First-principles data

RuSnPb$_7$ (space group P-6) was studied in HISS (remark: doubtful: the cell and its end members may not have kept one structure), where its ΔH$_{mix}$ relative to RuSn$_8$ (P-62m) and RuPb$_8$ (P-62m) equals 30.54 meV per atom.